| Formula | Space group | Functional | Lowering of the HSE06 energy gap when all spins are set parallel [eV] | HSE06 band gap in the ferromagnetic state [eV] |
|---|---|---|---|---|
| CrF4 | P21/c | HSE06 | 0.21 | 2.72 |